First-principles data

Task: estimate the HSE06 result for interstitial W in wurtzite GaN [P63mc] (net spin 0 μB at charge +4 and 1 μB at charge +3, in a metastable form at charge +3) (remark: the carrier changes its orbital on the way; from an extrapolated curve; such barriers missed their lab check, and real ones can be far lower).
Answer: classical barrier for electron capture at charge state +4 (configuration-coordinate diagram) 0.21 eV

Q: What does DD-r2SCAN give for C on O's site next to interstitial H in monoclinic HfO2 [P21/c] (on the O site with 3 Hf neighbours at a mean 2.08 Å, net spin 1 μB at charge +2 and 0 μB at charge +1) (remark: it has rearranged away from the named sites; one charge is never the lowest (negative U); such barriers missed their lab check, and real ones can be far lower)?
A: The classical barrier for electron capture at charge state +2 (configuration-coordinate diagram) is 1.65 eV and the Eb (Marcus), electron capture, q = +2 is 1.27 eV.

Q: What does DD-r2SCAN give for interstitial Rh in diamond cubic Si [Fd-3m] (net spin 2 μB at charge +1 and 1 μB at charge 0) (remark: from an extrapolated curve; such barriers missed their lab check, and real ones can be far lower)?
A: The classical hole-capture energy barrier from the crossing of the configuration-coordinate curves, initial charge 0 is 0.04 eV.

Q: What does HSE06 give for interstitial Au in 4H-SiC [P63mc] (net spin 1 μB at charge 0 and 0 μB at charge -1, in a metastable form at charge 0) (remark: one charge is never the lowest (negative U); from an extrapolated curve; such barriers missed their lab check, and real ones can be far lower)?
A: The classical hole-capture energy barrier from the crossing of the configuration-coordinate curves, initial charge -1 is 2.06 eV.

Task: estimate the HISS result for Te_O in beta-Ga2O3 [C2/m, No. 12] (oxygen site having 3 gallium neighbours, mean distance 1.91 Å, excess of spin-up over spin-down worth 1 μB at charge +3 and 0 μB at charge +2) (remark: one charge is never the lowest (negative U); the host also self-traps holes; such barriers missed their lab check, and real ones can be far lower).
Answer: classical hole-capture energy barrier from the crossing of the configuration-coordinate curves, initial charge +2 0.17 eV and nonradiative hole capture barrier in the Marcus approximation, charge state +2 before capture 0.10 eV

Q: What does HSE06 give for As on O's site in alpha-quartz SiO2 [P3221] (net spin 0 μB at charge +3 and 1 μB at charge +2) (remark: it has rearranged away from the named sites; an unsure charge correction; a lower state was found; such barriers missed their lab check, and real ones can be far lower)?
A: The classical hole-capture energy barrier from the crossing of the configuration-coordinate curves, initial charge +2 is 0.04 eV and the nonradiative hole capture barrier in the Marcus approximation, charge state +2 before capture is 0.05 eV.

Q: What does HSE06 give for Ir_Al in sapphire (Al2O3) (M_tot = 3 μ_B at q = +3, M_tot = 2 μ_B at q = +2) (remark: such barriers missed their lab check, and real ones can be far lower)?
A: The classical hole-capture energy barrier from the crossing of the configuration-coordinate curves, initial charge +2 is 0.13 eV and the nonradiative hole capture barrier in the Marcus approximation, charge state +2 before capture is 0.13 eV.

Task: estimate the DD-r2SCAN result for Ca_Zr in baddeleyite (ZrO2) (M_tot = 1 μ_B at q = -1, M_tot = 0 μ_B at q = -2) (remark: one charge is never the lowest (negative U); the host also self-traps holes; from an extrapolated curve; such barriers missed their lab check, and real ones can be far lower).
Answer: classical hole-capture energy barrier from the crossing of the configuration-coordinate curves, initial charge -2 0.00 eV and nonradiative hole capture barrier in the Marcus approximation, charge state -2 before capture 0.00 eV

Q: What does DD-r2SCAN give for Se on N's site in β-Si3N4 [P63/m] (on the N site with 3 Si neighbours at a mean 1.73 Å, net spin 1 μB at charge 0 and 0 μB at charge -1) (remark: one charge is never the lowest (negative U); from an extrapolated curve; such barriers missed their lab check, and real ones can be far lower)?
A: The classical hole-capture energy barrier from the crossing of the configuration-coordinate curves, initial charge -1 is 2.49 eV.